Computed values

crystal	case	method	remark	result
Co(CO)₃(NO) on unpassivated, bare Co(0001)	molecularly adsorbed at 1.19 per nm²	r²SCAN+rVV10	-	shortest bond from adsorbate Co to surface Co 2.41 Å; shortest bond from adsorbate C to surface Co 1.87 Å; shortest bond from adsorbate N to surface Co 1.81 Å; largest change in Co-N bond length on adsorption 0.176 Å; largest change in Co-C bond length on adsorption 0.152 Å; largest change in C-O bond length on adsorption 0.056 Å
amorphous In-Ga-Zn oxide (In:Ga:Zn = 2:1:2)	O atom (bonded to 1 In and 3 Zn; 3.96 Å from the defect) at interstitial H (charge -1; as a hydroxyl; nearest metals Zn at 2.5 Å, In at 2.7 Å, Ga at 2.7 Å, Ga at 2.9 Å and Ga at 3.0 Å)	HSE06 on r²SCAN geometries	such values missed their lab check; a learned potential made the glass; it may ionize in a larger cell; metals trap two of the electrons, and in HSE06 such forms are almost never as stable as charge +1; includes a lasting rearrangement of the glass	quadrupole coupling C_Q of ¹⁷O 2.73 MHz